DFT results

Crystal & Case & Theory & Remark & Result \\
\hline
diamond cubic silicon & vanadium on a lattice site, charge 0, spin 1/2, about D2d symmetry, nucleus: V with 4 Si at 2.45 to 2.46 Å, part of the defect and with the most spin & PBEsol on HSE06 geometries & transition-metal guests' couplings missed their lab check; the ground state is unsure; not a gapped ground state in this method; sensitive to the k-mesh; the orbital term is left out, and may be large & isotropic ⁵¹V hyperfine coupling a -32.0 MHz; axial ⁵¹V hyperfine coupling b (A∥ = a + 2b) -29.8 MHz \\
an isolated pair of neutral Fe and Co atoms & lowest electronic state found, spin-unrestricted & scalar-relativistic MP2 & less sure, as one determinant describes the pair poorly; unlike r2SCAN's & net number of unpaired spins (1.5 Å apart) 3; net number of unpaired spins (1.6 Å apart) 7 \\
the reaction Sc(MeCp)* → Sc* + (MeCp)* on Al/Sc-terminated Al3Sc(111) & - & harmonic transition-state theory on optB88-vdW//rev-vdW-DF2 & the same calculation in rev-vdW-DF2 missed its lab check on barriers; a much lower path may exist; DFT didn't follow the whole path & log10 of the forward rate constant in s⁻¹ (200 °C) -8.9; log10 of the forward rate constant in s⁻¹ (300 °C) -5.1; log10 of the forward rate constant in s⁻¹ (400 °C) -2.5; log10 of the backward rate constant in s⁻¹ (300 °C, per site at unit coverages) 6.8 \\
C on B's site in free-standing monolayer h-BN & - & rev-vdW-DF2 & a lower bound, as the guest's own compounds aren't counted; not checked against measurements & formation energy when neutral (B-rich, with C from graphite) 4.31 eV; formation energy when neutral (N-rich, with C from graphite) 1.76 eV \\